Simulation summary

* amorphous WO3, reaction W-O + HF → W-F + H-O of one molecule with one W-O bond, at one 1.76 Å bond picked for a low product, with the attacked W bonded to 5 O, and the leaving O to 2 W at an angle of 126° to the bond: r2SCAN+rVV10 (remark: this method missed its lab check on reaction energies; a learned potential made the glass; its cells are open ones, with large voids; the search is unsure in glasses with a metal; the molecule falls apart with no barrier) G(products) − G(reactants) at 25 °C with each gas at 1 bar -0.90 eV, G(products) − G(reactants) at 400 °C with each gas at 1 bar -0.32 eV, G(products) − G(reactants) at 900 °C with each gas at 1 bar 0.42 eV
* (Mg, Zr) co-doped layered hexagonal AlN with 8.33% Mg and 8.33% Zr on the cation sites, layers held flat, in-plane cell vectors of the wurtzite phase's (0001) plane scaled by 0% biaxial strain, one special quasi-random Al40Mg4Zr4N48 cell: r2SCAN (remark: the same calculation in HSE06 missed its lab check) calculated band gap (counting any defect levels) 2.03 eV